Computed values

compound & system & functional & remark & result \\
\hline
bare Ru(0001) & NH3 adsorbed on a full inhibitor layer of acetylacetone (enol) (bound by Hacac → C5H7O2* + ½ H2; 2.5 per nm²), 1.57 nm² cell & transition-state theory on optB88-vdW//r²SCAN+rVV10 & r2SCAN+rVV10 missed its lab check on layers' densities and losses & molecular desorption activation energy from the local Arrhenius slope at 250 °C 0.50 eV; log10 of the molecular desorption rate constant in s⁻¹ at 150 °C 11.2; log10 of the molecular desorption rate constant in s⁻¹ at 250 °C 12.4 \\
amorphous In-Ga-Zn oxide (In:Ga:Zn = 1:2:1) & O atom (bonded to 2 Ga and 1 Zn; 3.82 Å from the defect) at an O vacancy holding one H (charge +1; as H on metal; the missing O was bonded to 3 Ga; nearest metals Ga at 1.9 Å, Ga at 2.3 Å, Ga at 2.3 Å, Zn at 2.5 Å and Ga at 3.4 Å) & DFT-r2SCAN & such values missed their lab check; a learned potential made the glass & electric quadrupole coupling constant C_Q of the O-17 nucleus 4.84 MHz; EFG tensor asymmetry 0.50 \\